Computed values

CO2 (space group P42/mnm) / GW (G0W0 from PBE) / computed bandgap: 10.39 eV
intermetallic NbWMn2 (space group P4/mmm, tetragonal), P4/mmm-ordered, unlike-pair fraction 67% / MACE-MPA-0 (machine-learned potential) / isotropic shear modulus μ (Hill approximation): 81.99 GPa / Young's modulus E in the Hill approximation: 222.5 GPa / frequency of the highest optical mode at Γ in the computed cell: 270.3 cm-1 / E − E(Fm-3m ordering): 6.523 meV per atom / VRH Poisson's ratio: 0.357 / speed of sound (longitudinal, polycrystalline): 5.658 km/s